Computed values

[HSE06] Zn_Hf near the a-HfO2/a-InGaZnO4 interface, z = 2.6 Å into a-HfO2 (z = 0 at interface 2), bonding neighbors: 6 O (remark: one site in one model): net spin moment (charge state -1) = 1 μB, length of the Zn atom's shortest bond, to O (charge state -1) = 1.935 Å, intrinsic atomic orbital (IAO) charge of the Zn atom (charge state -1) = 1.52 e, largest Hirshfeld spin of one atom, on O (charge state -1) = 0.68 μB
[HSE06] a Ga dangling bond (backed by three N) with Si in place of the Ga near the interface of HfO2 on GaN(0001), 0.7 Å into the GaN from interface 1, the Ga face, (0001), of GaN against HfO2 (remark: one site in one model): net spin moment (charge state +1) = 1 μB, length of the Si atom's shortest bond, to N (charge state +1) = 1.785 Å, intrinsic atomic orbital (IAO) charge of the Si atom (charge state +1) = 1.11 e, largest Hirshfeld spin of one atom, on Si (charge state +1) = 0.58 μB
[HSE06] V_O + 2H defect close to the HfO2/Si(001) interface, depth 2.7 Å into a-HfO2 above interface 1, the upper Si(001) face (remark: one site in one model; the passivant doesn't stay bonded at the defect): net spin moment (charge state +4) = 0.00 μB
[HSE06] H interstitial near the amorphous Al2O3/amorphous SiO2 interface, 1.5 Å deep in the amorphous Al2O3 measured from interface #1, number of bonds: 1 to O for charge +1 e, 2 to Al for charge -1 e (remark: one site in one model; its depth differs with its charge): net spin moment (charge state -1) = 0.00 μB, length of the H atom's shortest bond, to Al (charge state -1) = 1.684 Å, intrinsic atomic orbital (IAO) charge of the H atom (charge state -1) = -0.28 e
[HSE06] interstitial O defect near the a-Al2O3/β-Ga2O3 interface with (-201) orientation, 4.2 Å into the β-Ga2O3 from interface 1, bonded to 2 O at charge +2, bonded to 3 Ga at charge -2 (remark: one site in one model): net spin moment (charge state +2) = 0.00 μB, length of the O atom's shortest bond, to O (charge state +2) = 1.384 Å, intrinsic atomic orbital (IAO) charge of the O atom (charge state +2) = 0.01 e
[HSE06+D3(BJ)] O vacancy near the interface of amorphous Al2O3 on monolayer MoS2, z = 4.8 Å into a-Al2O3 (z = 0 at interface 2), bonding neighbors: 3 Al (remark: one site in one model): net spin moment (charge state +1) = 1 μB, shortest distance across the vacancy, Al-Al (charge state +1) = 2.99 Å, largest Hirshfeld spin of one atom, on Al (charge state +1) = 0.28 μB
[HSE06] O interstitial near the SiO2/Si(001) interface (model 2), 0.1 Å into the Si from interface 1, bonded to 2 Si at charge 0 (remark: one site in one model): net spin moment (charge state 0) = 0.00 μB, length of the O atom's shortest bond, to Si (charge state 0) = 1.609 Å, intrinsic atomic orbital (IAO) charge of the O atom (charge state 0) = -0.92 e
[HSE06] Ga dangling bond with three As back-bonds plus an added F atom near the interface between HfO2 and GaAs(110), 0.9 Å deep in GaAs from interface 2, the bottom (110) face of GaAs in contact with HfO2 (remark: one site in one model; the passivant also bonds to other atoms): net spin moment (charge state 0) = 0.00 μB, length of the F atom's shortest bond, to Ga (charge state 0) = 1.866 Å, intrinsic atomic orbital (IAO) charge of the F atom (charge state 0) = -0.54 e
[HSE06] O on N's site with added H near the interface of Al2O3 on GaN(0001), depth 4.1 Å in the GaN, Ga-polar (0001) face against Al2O3, interface 1 (remark: one site in one model): net spin moment (charge state +1) = 1 μB, largest Hirshfeld spin of one atom, on Ga (charge state +1) = 0.28 μB
[HSE06] single oxygen vacancy flanked by 2 N that substitute for 2 O, near the interface of amorphous SiO2 on amorphous InGaZnO4, 3.3 Å deep in a-InGaZnO4, measured from interface 1 (remark: one site in one model): net spin moment (charge state 0) = 0.00 μB
[HSE06] Si vacancy with 4 N in place of 4 C beside it near the interface of nitrided SiO2 on the polar faces of 4H-SiC, Si-face 4H-SiC(0001)/nitrided SiO2 interface 1, 3.2 Å on the 4H-SiC side (remark: one site in one model): net spin moment (charge state +2) = 0.00 μB
[HSE06] H interstitial near the amorphous La2O3/amorphous SiO2 interface, 5.3 Å deep in the amorphous La2O3 measured from interface #2, number of bonds: 1 to O for charge +1 e, 3 to La for charge -1 e (remark: one site in one model): net spin moment (charge state +1) = 0.00 μB, length of the H atom's shortest bond, to O (charge state +1) = 0.977 Å, intrinsic atomic orbital (IAO) charge of the H atom (charge state +1) = 0.36 e
[HSE06] N substituting for O, with H added, near the a-HfO2/a-InGa3Zn2O8 interface, 2.3 Å deep in a-InGa3Zn2O8, measured from interface 1 (remark: one site in one model): net spin moment (charge state +1) = 1 μB, largest Hirshfeld spin of one atom, on N (charge state +1) = 0.61 μB
[HSE06] interstitial O near the interface of Al2O3 on cation-terminated In0.5Ga0.5As(001), 0.7 Å into the In0.5Ga0.5As from interface 2, the lower cation-terminated (001) face of In0.5Ga0.5As against Al2O3, bonded to 1 As + 1 In at charge +2, bonded to 1 Al + 1 Ga + 1 In at charge -2 (remark: one site in one model; the defect moves or rebonds away from this site; a charge may be bound only by the small cell; its depth differs with its charge): net spin moment (charge state -2) = 0.00 μB, length of the O atom's shortest bond, to Al (charge state -2) = 1.763 Å, intrinsic atomic orbital (IAO) charge of the O atom (charge state -2) = -0.84 e
[HSE06] near-interfacial germanium vacancy in a SiO2/Si0.5Ge0.5 heterostructure ((001) orientation, Si0.5Ge0.5 strained to match Si), Si0.5Ge0.5 side of interface 2, d = 9.1 Å, NN = 2 Ge + 2 Si (remark: one site in one model): net spin moment (charge state +1) = 1 μB, shortest distance across the vacancy, Ge-Ge (charge state +1) = 3.39 Å, largest Hirshfeld spin of one atom, on Si (charge state +1) = 0.44 μB
[HSE06] Hf_W+O_Se complex, two substituents on neighbouring sites, in isolated free-standing monolayer 2H-WSe2 (remark: the spin is unsure; may be a broken-symmetry spin state; such sites, shapes and spins missed their lab check): net spin moment (charge +1) = 1 μB, net spin moment (charge 0) = 0.0 μB